Calculations on an atomically thin sheet of Mo₂Te₃S (+4.8% biaxial strain in its plane) with r2SCAN yield a lowest optical phonon frequency at Γ (imaginary shown as negative) of 80.21 cm^-1.

With PBEsol, we obtain for YScGaN₃ (space group P3m1, trigonal) a lowest optical phonon frequency at Γ (imaginary shown as negative) of 93.60 cm^-1, an average electronic part of the relative permittivity of 9.815 and a n∞ (orientational average) of 3.133.

Calculations on nickel disilicide (space group Fm3̄m, cubic) with LAK yield a lowest optical phonon frequency at Γ (imaginary shown as negative) of 321.1 cm^-1.

Calculations on rhombohedral bismuth ferrite (at 7.5 GPa) with PBEsol yield a lowest optical phonon frequency at Γ (imaginary shown as negative) of 103.0 cm^-1.

Calculations on PbGeO₂ (space group P4/nmm, tetragonal) with rVV10 (remark: doubtful) yield a lowest optical phonon frequency at Γ (imaginary shown as negative) of -136.9 cm^-1.

With rVV10, we obtain for SnF2Br2 (space group Cmmm) a lowest optical phonon frequency at Γ (imaginary shown as negative) of 50.10 cm^-1.

Calculations on titanium monosilicide (space group Cmmm, orthorhombic) with r2SCAN yield a lowest optical phonon frequency at Γ (imaginary shown as negative) of 139.4 cm^-1.

With PBEsol, we obtain for YIn₃ (space group Pm3̄m, cubic) (at 10 GPa) a lowest optical phonon frequency at Γ (imaginary shown as negative) of 116.7 cm^-1.

With SevenNet-l3i5 (machine-learned potential), we obtain for Sc₅Al₂N₇ (space group C2/m, monoclinic) a lowest optical phonon frequency at Γ (imaginary shown as negative) of -129.3 cm^-1.

Calculations on ScInAl₂O₆ (space group R3, rhombohedral) with MACE-MPA-0 (machine-learned potential) yield a lowest optical phonon frequency at Γ (imaginary shown as negative) of 166.4 cm^-1.

Calculations on orthorhombic PtSi (space group Pnma) (at 6 GPa) with PBEsol yield a lowest optical phonon frequency at Γ (imaginary shown as negative) of 24.85 cm^-1.

Calculations on Fe2CoNiB2 (space group Cm) with SevenNet-0 (machine-learned potential) yield a lowest optical phonon frequency at Γ (imaginary shown as negative) of 144.3 cm^-1.

With MACE-MPA-0 (machine-learned potential), we obtain for BaPbSn₂O₆ (space group I4mm, tetragonal) a lowest optical phonon frequency at Γ (imaginary shown as negative) of -59.86 cm^-1.

With MEAM (force field), we obtain for 2H-silicon carbide (space group P6₃mc, hexagonal) (-2% biaxial strain in the (11-20) plane) a lowest optical phonon frequency at Γ (imaginary shown as negative) of 222.4 cm^-1.

With r2SCAN, we obtain for ReO3-type tungsten trioxide a lowest optical phonon frequency at Γ (imaginary shown as negative) of -324.5 cm^-1.

Calculations on MnFeCoNi (space group P4mm, tetragonal) with PET-OMat-S (machine-learned potential) yield a lowest optical phonon frequency at Γ (imaginary shown as negative) of 152.7 cm^-1.

With MACE-MPA-0 (machine-learned potential), we obtain for TiSnAs₂S₂ (space group Imm2, orthorhombic) a lowest optical phonon frequency at Γ (imaginary shown as negative) of -48.63 cm^-1.

With PBEsol, we obtain for GeSn₂N₄ (space group P2₁/m, monoclinic) (+3.6% shear strain between [100] and [010]) a lowest optical phonon frequency at Γ (imaginary shown as negative) of 61.69 cm^-1.

With PBEsol, we obtain for hexagonal Li3Sb (space group P63/mmc) a lowest optical phonon frequency at Γ (imaginary shown as negative) of 54.01 cm^-1.

With GFN1-xTB (tight binding), we obtain for Ti₂V₃MoN₆ (space group P3m1, trigonal) (remark: doubtful: it relaxed to a cell whose proportions differ from the given one's by over 8%) a lowest optical phonon frequency at Γ (imaginary shown as negative) of 76.59 cm^-1.

Calculations on ScInO₃ (space group R3c, rhombohedral) with PW91 yield a lowest optical phonon frequency at Γ (imaginary shown as negative) of 130.9 cm^-1.

Calculations on wurtzite gallium antimonide with PET-OMAD-S (machine-learned potential) yield a lowest optical phonon frequency at Γ (imaginary shown as negative) of 40.80 cm^-1.

Calculations on Ge3Si3N8 (space group P-6) with PBE yield a lowest optical phonon frequency at Γ (imaginary shown as negative) of 136.6 cm^-1, an average electronic part of the relative permittivity of 4.689, a n∞ (orientational average) of 2.165 and a birefringence n∥ − n⊥ relative to the optic axis of 0.018.

With PET-MAD-S 1.6 (machine-learned potential), we obtain for K2CuBiBr6 (space group Fm-3m) (at 2 GPa) a lowest optical phonon frequency at Γ (imaginary shown as negative) of -46.53 cm^-1.